When Al substituting for Mo at the tetragonal MoSi$_{2}$(110)/N-terminated TiN(111) coincidence interface (1 solute per 0.71 nm², 4:9 surface unit cell match, twist angle 0.1°, TiN strain 0.9% and 0.6%) is calculated with r2SCAN (remark: not checked against measurements; an idealized interface, with no sites tried inside the TiN; a lower, rearranged form isn't counted; the fracture surfaces are metastable), the E$_{FS}$^seg, bulk MoSi$_{2}$ substitutional site to MoSi$_{2}$ fracture surface (negative if bound) is -5.31 eV.

When Al_Mo substitutional defect at the coincidence-site interface of tetragonal-phase MoSi$_{2}$(110) and N-terminated WC-structured TaN(0001) (1 solute per 0.71 nm², 4:9 surface unit cell match, twist angle 0.1°, TaN strain 2.8% and 2.5%) is calculated with r2SCAN (remark: not checked against measurements; an idealized interface, with no sites tried inside the TaN; a lower, rearranged form isn't counted; may not be fully relaxed; the host has moments that may be an artifact; the fracture surfaces are metastable), the E$_{FS}$^seg, bulk MoSi$_{2}$ substitutional site to MoSi$_{2}$ fracture surface (negative if bound) is -4.34 eV.